HISS predicts that oxygen vacancy, amorphous InGaZnO₄, 270 K/ps cooling (mean over sites, Fermi level at the conduction band minimum, against ½O2) (remark: a learned potential made the glass; not checked against measurements; some of its traps are shallow in r2SCAN, and may ionise in a larger cell) has a formation energy (charge 0) of 3.91 eV.